First-principles data

crystal; case; functional; remark; ω(O-H), harmonic stretch [1/cm]; R_O-H [Å]; QTAIM charge of H [e]
interstitial H in amorphous InGaZnO4 (cooled at 270 K/ps); charge +1, as a hydroxyl whose O is bonded to Zn at 2.02 Å, In at 2.17 Å, In at 2.41 Å, with the next O 1.84 Å from H; r2SCAN; "a learned potential made the glass; this method's wavenumbers just missed their lab check"; 3340; 0.985; 0.60